Simulation summary

| crystal | symmetry | system | functional | remark | defect formation energy [eV] |
|---|---|---|---|---|---|
| CdTe | P3m1 | neutral Cd vacancy, 36-atom cell, Cd-rich | revPBE+D3(BJ) | doubtful: it includes the strain energy of another functional's geometry | 2.4 |
| Sc2InN3 | P-3m1, no. 164 | neutral N vacancy (V_{N}) (next to 6 Sc), 24-atom simulation cell, with respect to the elemental phases | PW91 | doubtful: it includes the strain energy of another functional's geometry | 4.2 |
| GaScO3 | R32 | neutral Ga vacancy, 40-atom cell, from the pure elements | PET-OMat-S (machine-learned potential) | - | 8.5 |
| Hf8N5 | P-4m2 | neutral N vacancy (site 1 of 4), 26-atom cell, Hf-rich | AM05 | doubtful: it includes the strain energy of another functional's geometry | 0.1 |
| K3NbO8 | I-42m, no. 121 | neutral O vacancy (V_{O}) (5-fold site), 24-atom simulation cell, with respect to the elemental phases | MACE-MPA-0 (machine-learned potential) | - | -0.1 |
| SiGe | Imm2, no. 44 | neutral Si vacancy (V_{Si}) (site 4 of 5), supercell of 50 atoms, under germanium-rich conditions | PBEsol | doubtful: it includes the strain energy of another functional's geometry | 3.3 |
| WN | P3m1 | neutral B interstitial, under +1% of biaxial strain in the (0001) plane, 36-atom cell, W-rich | PET-OMAD-S (machine-learned potential) | - | 3.2 |
| Mo4S7Se | P3m1 | neutral H interstitial, 48-atom cell, from the pure elements | SevenNet-0+D3(BJ) (machine-learned potential) | - | 0.9 |
| HfZrC2 | Pmmn, no. 59 | neutral Zr vacancy (V_{Zr}), 32-atom simulation cell, with respect to the elemental phases | LAK | doubtful: it includes the strain energy of another functional's geometry | 9.0 |
| cubic SrTiO3 | Pm-3m | neutral Sr-on-Ti antisite, 35-atom cell, from the pure elements | SevenNet-0 (machine-learned potential) | - | 8.3 |
| cochromite (CoCr2O4) | - | neutral Co vacancy (V_{Co}), 28-atom simulation cell, with respect to the elemental phases | LDA | doubtful: it includes the strain energy of another functional's geometry | 0.2 |
| ScInSiGeO7 | P1, no. 1 | neutral H interstitial defect (H_{i}), 33-atom simulation cell, with respect to the elemental phases | r2SCAN+rVV10 | - | 1.7 |
| Ti2SiGe | Pmmm, no. 47 | neutral Ti vacancy (V_{Ti}) (site 1 of 2), biaxially strained by -1.2% in the (100) plane (ordered-cell indices), supercell of 32 atoms, chemical potentials of the pure elements | r2SCAN | doubtful: it includes the strain energy of another functional's geometry | 1.7 |
| Cu2InAlSe4 | I-4, no. 82 | neutral Cu vacancy (V_{Cu}) (site 2 of 2), 32-atom simulation cell, with respect to the elemental phases | PBE | - | 0.4 |
| HfZr7N8 | C2/m, no. 12 | neutral H interstitial defect (H_{i}), 32-atom simulation cell, with respect to the elemental phases | r2SCAN+D3(BJ)-ATM | doubtful: it includes the strain energy of another functional's geometry | 1.3 |
| h-MgO | P63/mmc | neutral Mg interstitial, 32-atom cell, Mg-rich | r2SCAN | doubtful: it includes the strain energy of another functional's geometry | 6.3 |
| In2Ga2PAs3 | R3m, no. 160 | neutral Ga vacancy (V_{Ga}) (next to 3 As and 1 P), 32-atom simulation cell, with respect to the elemental phases | MACE-MPA-0 (machine-learned potential) | - | 2.5 |
| ZrSnTe4 | - | neutral Te vacancy (V_{Te}) (next to 2 Sn and 1 Zr) in a sheet, 36-atom simulation cell, with respect to the elemental phases | PET-OMAD-S (machine-learned potential) | - | 0.5 |
| CaZn2Sb2 | P-3m1, no. 164 | neutral Ca vacancy (V_{Ca}), 30-atom simulation cell, with respect to the elemental phases | MACE-MPA-0 (machine-learned potential) | - | 2.7 |
| Ta2N | P-31m, no. 162 | neutral N vacancy (V_{N}) (site 1 of 2), supercell of 27 atoms, under tantalum-rich conditions | PBE | - | 0.3 |
| Ga5As3Sb2 | Cm, no. 8 | neutral Ga on the Sb site (Ga_{Sb}) (site 2 of 2), 30-atom simulation cell, with respect to the elemental phases | MACE-MPA-0 (machine-learned potential) | - | 0.7 |
| BiSb3S2Te4 | P1, no. 1 | neutral Te on the Sb site (Te_{Sb}) (site 2 of 3), 30-atom simulation cell, with respect to the elemental phases | vdW-DF-cx | - | 0.9 |
| Ge3Si3N8 | P-6, no. 174 | neutral N vacancy (V_{N}) (next to 3 Ge), 28-atom simulation cell, with respect to the elemental phases | PET-OMat-S+D3(BJ) (machine-learned potential) | - | 2.7 |
| YInO3 | R32, no. 155 | neutral In vacancy (V_{In}), 30-atom simulation cell, with respect to the elemental phases | PBEsol | - | 8.7 |